DFT results

PW91 predicts that Ti6TaNbSi8 (No. 65) (remark: doubtful: it includes the strain energy of another functional's geometry) has a ΔE_mix vs. Pmmm Ti3TaSi4 and Pmmm Ti3NbSi4 of 0.007 meV/atom.